Computed values

Compound; Space group; Case; Method; Remark; Result
CsNaMnCl4Br2; I-4m2; -; r²SCAN; -; CBM effective mass 0.75 m0
HfCuSn; P6_3/mmc; -; HSE; -; calculated band-gap energy 0.0 eV
Ta2NbAsO10; Cm; -; SCAN; doubtful; hole effective mass mh* harmonically averaged over directions 2.091 m0
Sc6Zn7; R-3m; -; MACE-MPA-0 (machine-learned potential); -; lowest zone-center optical phonon frequency (negative if imaginary) 68.99 cm-1
LuHI2; P63/mmc; +1.6% uniaxial strain along [11-20]; HSE06+BSE; -; n_BSE(589 nm) 2.583
C10H6As4O4; Fmmm; -2.4% biaxial strain in the (001) plane; r2SCAN+D3(BJ); -; largest H–ligand distance in the first coordination shell 1.076 Å
A15 triniobium aluminide; -; under 1.5 GPa; WC; -; N(E) within ~0.2 eV of EF 1.533 states/eV per atom
Fe2Ni5Zn; I4/mmm; -; HSE; doubtful: it includes the strain energy of another functional's geometry; formation energy -0.1 eV atom⁻¹